{"compound": "L11 CuNi", "system": "(0001) in-plane biaxial strain of -1%", "method": "PBEsol", "computed E_gap [eV]": 0.00}
{"compound": "hcp Al", "space_group": "P6₃/mmc", "method": "PBE", "elastic-constant Debye temperature T_D [K]": 362.6, "observed": "Al (phase not stated): Debye temperature 428 K (mostly from low-temperature calorimetry)"}
{"compound": "Mg₂InVO₆ (magnesium indium vanadium oxide)", "space_group": "Cc", "method": "r2SCAN", "unit cell dimension a [Å]": 11.05, "unit-cell parameter b [Å]": 7.904, "unit cell dimension c [Å]": 5.813, "crystal density [g/cm^3]": 4.344, "⟨d_NN⟩ [Å]": 1.897, "conventional-cell β [deg]": 110.8}
{"compound": "In4AlP5", "space_group": "R3m", "system": "-2% biaxial strain in the (0001) plane", "method": "PBE", "unit cell dimension a [Å]": 4.062, "unit cell dimension c [Å]": 51.40, "crystal density [g/cm^3]": 4.348, "⟨d_NN⟩ [Å]": 2.489, "shortest In nearest-neighbour distance [Å]": 2.528, "longest In–neighbour distance in the first coordination sphere [Å]": 2.584}
{"compound": "S₇SeW₄", "space_group": "R3m", "system": "(0001) in-plane biaxial strain of +0.5%", "method": "HSE06@PBE", "computed minimum direct band gap [eV]": 2.103}
{"compound": "Ga₃ScAl₂N₆ (gallium scandium aluminum nitride)", "space_group": "P31m", "method": "PBEsol", "mean atomic volume [Å³ per atom]": 11.5}
{"compound": "BiMn₂VO₇ (bismuth manganese vanadium oxide)", "space_group": "Cm", "method": "MACE-MPA-0 (machine-learned potential)", "mean atomic volume [Å³ per atom]": 12.9}
{"compound": "intermetallic Mg₁₀CdPb", "space_group": "P-62m", "method": "PET-OMat-S (machine-learned potential)", "mean atomic volume [Å³ per atom]": 23.1}